{"compound": "isolated Co adatom on Mo(110) with 25% Pd in the top layer", "method": "r²SCAN+rVV10", "remark": "functionals disagree on its spin; the added element's arrangement is assumed", "d_min(adatom–Mo) at the lowest-energy adsorption site [Å]": 2.39, "adatom height at the lowest-energy site, relative to the outermost atom of the clean surface [Å]": 1.55, "Bader charge in the ground-state adsorption site [e]": -0.11, "Hirshfeld spin moment (absolute value) of the adsorbed atom at its global-minimum adsorption site [μB]": 1.99}